DFT results

MACE-MPA-0 (machine-learned potential) run on BaPd3Ge [Imma], Ag substituting for Pd (site 2 of 2), 1 out of 18 finished: substitution energy = 0.62 eV
mTASK run on CuAlSeTe [Cc], (010)-oriented surface, 4.1 Å slab finished: ionization potential = 5.55 eV
HISS run on SrMgPd, (100) film, about 8 Å thick, with Au for the outermost Pd finished: work function = 3.59 eV
DFT-PBEsol run on RbScGeCl6 [P312] finished: formation energy = -1.75 eV/atom
DFT (LDA) run on ordered Ga0.375Al0.625As [Cm], neutral vacant Al site (site 4 of 4), periodic cell with 32 atoms (remark: doubtful) finished: net spin moment of the cell = 0.000 μB, largest spin moment on one atom = 0.000 μB
DFT (LDA) run on MgCd3S4 [P3m1], Be substituting for Mg, 1 in 4 finished: theoretical widest gap near the Fermi level = 1.211 eV, theoretical gap between filled and empty levels = 1.211 eV
DFT-PBEsol run on Sr3Pd3Si [P-1], neutral interstitial Si, periodic cell with 28 atoms finished: density of states within about 0.4 eV of the Fermi level = 0.499 states/eV per atom
DFT-PBEsol run on In5N2P3 [Cm] finished: shear modulus (Hill average) = 36.10 GPa, Young's modulus (Hill average) = 94.78 GPa, Poisson's ratio (Hill average) = 0.313, Vickers hardness (empirical estimate) = 5.451 GPa, longitudinal speed of sound in a polycrystal = 4.895 km/s, transverse speed of sound in a polycrystal = 2.554 km/s